Calculated properties

crystal, system, theory, remark, ¹⁷O QCC (C_Q) [MHz]
a-InGaZnO4, "O atom (bonded to 1 In, 1 Ga and 1 Zn; 3.46 Å from the defect) at interstitial H (charge +1; as a hydroxyl; nearest metals Ga at 2.4 Å, Ga at 2.5 Å, In at 2.5 Å, In at 2.6 Å and Zn at 3.3 Å)", LAK on r²SCAN geometries, such values missed their lab check; a learned potential made the glass, 5.56